{"compound": "IrRhMn2", "space_group": "I4/mmm", "method": "DFT-r2SCAN", "magnetic moment [μB per atom]": 0.00}
{"compound": "Rb3U4O12", "space_group": "P4mm", "method": "r2SCAN+U", "magnetic moment [μB per atom]": 0.00}
{"compound": "potassium sulfhydrate", "space_group": "P4/nmm", "method": "DFT-r2SCAN", "magnetic moment [μB per atom]": 0.00}
{"compound": "Ta3C2N", "space_group": "P-3m1", "method": "DFT-r2SCAN", "magnetic moment [μB per atom]": 0.00}
{"compound": "MgBaTe2", "space_group": "I4/mcm", "method": "DFT-PBE", "magnetic moment [μB per atom]": 0.00}
{"compound": "Sr2GeO4", "space_group": "Fddd", "method": "DFT-PBE", "magnetic moment [μB per atom]": 0.00}
{"compound": "RhMgCaH5", "space_group": "P42mc", "method": "DFT-r2SCAN", "magnetic moment [μB per atom]": 0.00}
{"compound": "Ir2NpSi2", "space_group": "P4/nmm", "method": "DFT-r2SCAN", "magnetic moment [μB per atom]": 0.00}
{"compound": "Tl3Zr4Lu", "space_group": "I4/mcm", "method": "DFT-r2SCAN", "magnetic moment [μB per atom]": 0.38}
{"compound": "tantalum dioxide bromide", "space_group": "Cmcm", "method": "r2SCAN+rVV10", "magnetic moment [μB per atom]": 0.00}
{"compound": "Ba3Hf2ZrO9", "space_group": "P63/mmc", "method": "DFT-HSE06", "magnetic moment [μB per atom]": 0.00}
{"compound": "calcium selenite", "space_group": "P21/c", "method": "DFT-PBE", "magnetic moment [μB per atom]": 0.00}
{"compound": "GaCd3Sb3", "space_group": "P-6m2", "method": "r2SCAN+rVV10", "magnetic moment [μB per atom]": 0.00}
{"compound": "LiCuThSe3", "space_group": "Cmcm", "method": "DFT-HSE06", "magnetic moment [μB per atom]": 0.00}
{"compound": "Pd2BiO4", "space_group": "I41/a", "method": "DFT-PBE", "magnetic moment [μB per atom]": 0.00}
{"compound": "vanadium(III) oxyfluoride", "space_group": "P21/c", "method": "DFT-r2SCAN", "remark": "the magnetic order is undecided", "magnetic moment [μB per atom]": 0.67}